Ta3Nb4C2N5 (space group P3m1), S substituting for N (site 1 of 5), 20% S by DFT (LDA) → density of states within about 0.4 eV of the Fermi energy 0.366 states/eV per atom
CrCo2Zn2 (space group I4/mmm, No. 139), neutral interstitial hydrogen atom, simulation box of 25 atoms by vdW-DF-cx → density of states within about 0.4 eV of the Fermi energy 0.723 states/eV per atom
Pt2Se3Te (space group P2/m), Bi substituting for Te, 1 in 4 by r²SCAN+rVV10 → density of states within about 0.4 eV of the Fermi energy 0.238 states/eV per atom
Y3Pt2Ni (space group P2_1/m, No. 11), neutral vacant platinum site (next to 2 Ni and 7 Y), simulation box of 24 atoms by vdW-DF3-opt2 → density of states within about 0.4 eV of the Fermi energy 0.700 states/eV per atom
CaZnF5 (space group C2/c), Hg substituting for Zn, 1 in 4 by AM05 → density of states within about 0.4 eV of the Fermi energy 0.743 states/eV per atom
Ca3Hf2ZrAs6 (space group C2/m, No. 12) by MS-PBEl → density of states within about 0.4 eV of the Fermi energy 0.151 states/eV per atom
La6ZrO12 (space group R-3), neutral O interstitial, 38-atom cell by DFT-PBEsol → density of states within about 0.4 eV of the Fermi energy 0.899 states/eV per atom
Zn3Al4Ga (space group R-3m, No. 166) by HISS → density of states within about 0.4 eV of the Fermi energy 0.262 states/eV per atom
La3PbC (space group R-3m, No. 166), aluminum substitutional on lead, substituted fraction x = 1/7 by r²SCAN+SOC → density of states within about 0.4 eV of the Fermi energy 0.493 states/eV per atom
Zr4NiS8 (space group C2/m, No. 12), neutral vacant sulfur site (site 3 of 3), simulation box of 26 atoms by DFT-PBEsol → density of states within about 0.4 eV of the Fermi energy 0.406 states/eV per atom
Sr2MgPd3Ge4 (space group C222, No. 21), barium substitutional on strontium, substituted fraction x = 1/6 by DFT-HSE06 → density of states within about 0.4 eV of the Fermi energy 0.396 states/eV per atom
WAs2 (space group C2/m, No. 12) by r²SCAN+D3(BJ) → density of states within about 0.4 eV of the Fermi energy 0.365 states/eV per atom
Ca2RhNi3Sb4 (space group P-4m2, No. 115) by DFT (LDA) → density of states within about 0.4 eV of the Fermi energy 0.610 states/eV per atom
Ca3Cu2Zn2Sb4 (space group P-3m1) by DFT-PBEsol (remark: doubtful: the average over energy may be far from the value at the Fermi level itself, and can even change the other way) → density of states within about 0.4 eV of the Fermi energy 0.143 states/eV per atom
Zr3NbS8 (space group R-3m, No. 166), neutral vacant sulfur site (next to 3 Zr), simulation box of 24 atoms by r²SCAN+rVV10 → density of states within about 0.4 eV of the Fermi energy 0.509 states/eV per atom
AuSn3 (space group C2, No. 5), neutral vacant gold site (site 2 of 3), simulation box of 32 atoms by DFT-r2SCAN → density of states within about 0.4 eV of the Fermi energy 0.415 states/eV per atom
TaMo2CrN2 (space group P4mm, No. 99), lead substitutional on tantalum, substituted fraction x = 1/4 by DFT-PBEsol → density of states within about 0.4 eV of the Fermi energy 0.520 states/eV per atom, spin polarisation near the Fermi level 12.04 %, total spin magnetic moment of the cell 7.344 Bohr magnetons, largest local magnetic moment (spin contribution) 1.888 Bohr magnetons
Sr2Pt3ZnGe4 (space group P-4m2) by optPBE-vdW → density of states within about 0.4 eV of the Fermi energy 0.432 states/eV per atom
Sr4PdAu7Sn2Ge6 (space group I-42m) by DFT-PBEsol → density of states within about 0.4 eV of the Fermi energy 0.423 states/eV per atom, excess enthalpy over a mechanical mixture of P-4m2 Sr2Pd4SnGe3 and P-4m2 Sr2Au4SnGe3 -0.627 meV/atom
Sn2S3Te (space group P3m1, No. 156), aluminum substitutional on tin (next to 3 S and 3 Te), substituted fraction x = 1/8 by mBEEF → density of states within about 0.4 eV of the Fermi energy 0.197 states/eV per atom
Nb5Fe (space group C2/m) by DFT-PBEsol → density of states within about 0.4 eV of the Fermi energy 0.858 states/eV per atom, spin polarisation near the Fermi level 1.50 %, Hill shear modulus 59.82 GPa, Young's modulus (Voigt–Reuss–Hill average) 162.8 GPa, highest Gamma-point phonon wavenumber of the calculated cell 250.6 cm⁻¹, largest local magnetic moment (spin contribution) 0.447 Bohr magnetons
MgNiSi (space group Pnma, No. 62) by DFT (LDA) → density of states within about 0.4 eV of the Fermi energy 0.371 states/eV per atom
Pt6Ni5Si (space group C2/m, No. 12) by DFT-PBEsol (remark: doubtful) → density of states within about 0.4 eV of the Fermi energy 1.312 states/eV per atom
WSi2C3 (space group P3m1, No. 156), boron substitutional on carbon (next to 4 Si), substituted fraction x = 1/12 by DFT-r2SCAN → density of states within about 0.4 eV of the Fermi energy 0.260 states/eV per atom